Computed values

Q: What does r2SCAN with HSE06 band edges give for N vacancy in Zn3WN4 (Pmn21) (site 2a at 0 0.14 0.62) (remark: further charges may be stable)?
A: The transition level above valence band (-1/-2) is 3.27 eV, the transition level below conduction band (-1/-2) is 0.58 eV, the transition level above valence band (-2/-3) is 3.79 eV and the transition level below conduction band (-2/-3) is 0.05 eV.

Q: What does r2SCAN with HSE06 band edges give for Ni substituting for Ca in SrCa₂O₃ (No. 164)?
A: The transition level above valence band (-1/-2) is 4.50 eV and the transition level below conduction band (-1/-2) is 0.50 eV.